First-principles data

## CuInLa2S5 (space group Pnma)
r2SCAN results
m_e* (DOS): 1.4 m0
300 K effective density of conduction-band states N_C: 3.9e+19 cm⁻³
energy separation to the next conduction band: 0.00 eV
hole eff. mass: 2.2 m0
hole density-of-states effective mass: 2.4 m0
valence band effective density of states N_v at 300 K: 9.4e+19 cm⁻³

## BaCs3O8P2 (space group C2/m)
r2SCAN results
m_e* (DOS): 1.6 m0
300 K effective density of conduction-band states N_C: 5.2e+19 cm⁻³
hole eff. mass: 6.6 m0
hole density-of-states effective mass: 7.6 m0
valence band effective density of states N_v at 300 K: 5.3e+20 cm⁻³
VB1–VB2 splitting in the spin channel of the VBM: 0.08 eV

## O10PuTa3 (space group Fddd)
r2SCAN results
m_e* (DOS): 11 m0
300 K effective density of conduction-band states N_C: 9.6e+20 cm⁻³
energy difference from the first conduction band to the next with the same spin: 0.00 eV
energy separation to the opposite-spin conduction band minimum: 0.57 eV
hole density-of-states effective mass: 35 m0
valence band effective density of states N_v at 300 K: 5.3e+21 cm⁻³

## CaCuO7P2 (space group P21/c)
r2SCAN results
m_e* (DOS): 23 m0
300 K effective density of conduction-band states N_C: 2.8e+21 cm⁻³
energy difference from the first conduction band to the next with the same spin: 0.02 eV
hole eff. mass: 6.0 m0
hole density-of-states effective mass: 9.1 m0
valence band effective density of states N_v at 300 K: 6.8e+20 cm⁻³

## RbTlMoBr6 (space group P-31c)
r²SCAN+U+rVV10 results
m_e* (DOS): 1.8 m0
300 K effective density of conduction-band states N_C: 6.3e+19 cm⁻³
energy difference from the first conduction band to the next with the same spin: 0.00 eV
energy separation to the opposite-spin conduction band minimum: 2.78 eV
hole eff. mass: 15 m0
hole density-of-states effective mass: 12 m0

## N3NpRa2 (space group Cmme)
r2SCAN results
m_e* (DOS): 2.3 m0
300 K effective density of conduction-band states N_C: 8.8e+19 cm⁻³
energy difference from the first conduction band to the next with the same spin: 0.27 eV
hole eff. mass: 1.9 m0
hole density-of-states effective mass: 3.1 m0
valence band effective density of states N_v at 300 K: 1.4e+20 cm⁻³

## zinc thiogallate (ZnGa2S4) (space group R-3m)
r²SCAN+rVV10 results
m_e* (DOS): 0.23 m0
300 K effective density of conduction-band states N_C: 2.7e+18 cm⁻³
energy separation to the next conduction band: 0.50 eV
hole eff. mass: 0.99 m0
hole density-of-states effective mass: 7.4 m0
valence band effective density of states N_v at 300 K: 5.1e+20 cm⁻³

## Br8Rb6Zn (space group R-3)
r²SCAN+rVV10 results
m_e* (DOS): 0.57 m0
300 K effective density of conduction-band states N_C: 1.1e+19 cm⁻³
energy separation to the next conduction band: 1.52 eV
hole eff. mass: 18 m0
hole density-of-states effective mass: 22 m0
valence band effective density of states N_v at 300 K: 2.5e+21 cm⁻³

## BaCCuF2O3 (space group P63/m)
r2SCAN results
m_e* (DOS): 11 m0
300 K effective density of conduction-band states N_C: 9.7e+20 cm⁻³
energy difference from the first conduction band to the next with the same spin: 0.00 eV
energy separation to the opposite-spin conduction band minimum: 3.85 eV
hole eff. mass: 2.7 m0
hole density-of-states effective mass: 7.5 m0

## CrAsS3 (space group Pnma)
r²SCAN+rVV10 results
m_e* (DOS): 1.6 m0
300 K effective density of conduction-band states N_C: 5.3e+19 cm⁻³
energy difference from the first conduction band to the next with the same spin: 0.00 eV
hole eff. mass: 1.6 m0
hole density-of-states effective mass: 2.2 m0
valence band effective density of states N_v at 300 K: 8e+19 cm⁻³

## CsBeScSe3 (space group Cmcm)
r²SCAN+rVV10 results
m_e* (DOS): 2.1 m0
300 K effective density of conduction-band states N_C: 7.8e+19 cm⁻³
energy separation to the next conduction band: 0.11 eV
hole eff. mass: 0.55 m0
hole density-of-states effective mass: 1.1 m0
valence band effective density of states N_v at 300 K: 2.9e+19 cm⁻³

## C3H9B3Cl9N3Si3 (space group R3c)
r²SCAN+rVV10 results
m_e* (DOS): 0.72 m0
300 K effective density of conduction-band states N_C: 1.5e+19 cm⁻³
energy separation to the next conduction band: 0.23 eV
hole eff. mass: 49 m0
hole density-of-states effective mass: 21 m0
valence band effective density of states N_v at 300 K: 2.5e+21 cm⁻³

## C15H6BrF4N (space group P-1)
r²SCAN+rVV10 results
m_e* (DOS): 5.6 m0
300 K effective density of conduction-band states N_C: 3.3e+20 cm⁻³
energy separation to the next conduction band: 0.18 eV
hole eff. mass: 3.2 m0
hole density-of-states effective mass: 6.0 m0
valence band effective density of states N_v at 300 K: 3.7e+20 cm⁻³

## F6MnRb2Sr (space group Fm-3m)
r²SCAN+U results
m_e* (DOS): 0.31 m0
300 K effective density of conduction-band states N_C: 4.4e+18 cm⁻³
energy difference from the first conduction band to the next with the same spin: 2.67 eV
energy separation to the opposite-spin conduction band minimum: 0.22 eV
hole eff. mass: 4.3 m0
hole density-of-states effective mass: 14 m0

## Na2CO3 (space group C2/m)
r2SCAN results
m_e* (DOS): 0.62 m0
300 K effective density of conduction-band states N_C: 1.2e+19 cm⁻³
energy separation to the next conduction band: 1.18 eV
hole eff. mass: 3.5 m0
hole density-of-states effective mass: 5.2 m0
valence band effective density of states N_v at 300 K: 3e+20 cm⁻³

## C16H38Br2N2O2 (space group P-1)
r²SCAN+rVV10 results
m_e* (DOS): 1.3 m0
300 K effective density of conduction-band states N_C: 3.7e+19 cm⁻³
energy separation to the next conduction band: 0.62 eV
hole eff. mass: 9.3 m0
hole density-of-states effective mass: 8.2 m0
valence band effective density of states N_v at 300 K: 5.9e+20 cm⁻³

## CaMgGeCl6 (space group P42nm)
r²SCAN+rVV10 results
m_e* (DOS): 7.4 m0
300 K effective density of conduction-band states N_C: 5.1e+20 cm⁻³
energy separation to the next conduction band: 0.00 eV
hole eff. mass: 1.8 m0
hole density-of-states effective mass: 7.9 m0
valence band effective density of states N_v at 300 K: 5.6e+20 cm⁻³

## Ba2O8Ru3 (space group C2/m)
r2SCAN results
m_e* (DOS): 8.9 m0
300 K effective density of conduction-band states N_C: 6.6e+20 cm⁻³
energy difference from the first conduction band to the next with the same spin: 0.08 eV
hole eff. mass: 8.6 m0
hole density-of-states effective mass: 12 m0
valence band effective density of states N_v at 300 K: 1e+21 cm⁻³

## spinel CdCr2O4 (space group Fd-3m)
r²SCAN+U results
m_e* (DOS): 0.62 m0
300 K effective density of conduction-band states N_C: 1.2e+19 cm⁻³
energy difference from the first conduction band to the next with the same spin: 0.00 eV
energy separation to the opposite-spin conduction band minimum: 0.01 eV
hole eff. mass: 5.6 m0
hole density-of-states effective mass: 12 m0

## TiO2-II (space group Pbcn)
r2SCAN results
m_e* (DOS): 7.7 m0
300 K effective density of conduction-band states N_C: 5.3e+20 cm⁻³
energy separation to the next conduction band: 0.00 eV
hole eff. mass: 1.6 m0
hole density-of-states effective mass: 3.0 m0
valence band effective density of states N_v at 300 K: 1.3e+20 cm⁻³
lab value: TiO2 (anatase, I41/amd): hole mass 0.8 m_e (298 K)

## FeMoNbO6 (space group P42nm)
r²SCAN+U results
m_e* (DOS): 6.5 m0
300 K effective density of conduction-band states N_C: 4.2e+20 cm⁻³
energy difference from the first conduction band to the next with the same spin: 0.00 eV
hole eff. mass: 7.4 m0
hole density-of-states effective mass: 19 m0
valence band effective density of states N_v at 300 K: 2e+21 cm⁻³

## Li7Co3Mn2O12 (space group C2/m)
r²SCAN+U results
m_e* (DOS): 5.3 m0
300 K effective density of conduction-band states N_C: 3e+20 cm⁻³
energy difference from the first conduction band to the next with the same spin: 0.06 eV
energy separation to the opposite-spin conduction band minimum: 0.45 eV
hole eff. mass: 4.9 m0
hole density-of-states effective mass: 15 m0

## Ac2CeO6Rb2 (space group C2/m)
r2SCAN results
m_e* (DOS): 42 m0
300 K effective density of conduction-band states N_C: 6.7e+21 cm⁻³
energy separation to the next conduction band: 0.20 eV
hole eff. mass: 2.5 m0
hole density-of-states effective mass: 3.7 m0
valence band effective density of states N_v at 300 K: 1.8e+20 cm⁻³

## C6H3ONCl4 (space group P-1)
r²SCAN+rVV10 results
m_e* (DOS): 4.5 m0
300 K effective density of conduction-band states N_C: 2.4e+20 cm⁻³
energy separation to the next conduction band: 0.20 eV
hole eff. mass: 5.2 m0
hole density-of-states effective mass: 6.0 m0
valence band effective density of states N_v at 300 K: 3.7e+20 cm⁻³